First-principles data

With r²SCAN, we obtain for the (10-11) surface plane of rhombohedral Al4Ag3 [R-3m] (7.6 Å film) a γ_surf of 0.97 J m-2.